Computed values

Q: What does DFT (LDA) give for cubic BaCu₂ in Fd3̄m?
A: The bulk modulus B is 61 GPa.